Computed values

We ran RPBE on a single Ir adatom at an In-substituted A-type step of Ir(111), with every second edge atom replaced by In (remark: the same calculation in r2SCAN+rVV10 missed its lab check on barriers; the adatom is metastable, as it's lower once it enters or rearranges the surface; the added element's arrangement is assumed) and found that its barrier for descending the step by exchange, from its upper edge is 0.182 eV and its Ehrlich-Schwoebel barrier by exchange (descent saddle less terrace saddle) is -0.385 eV.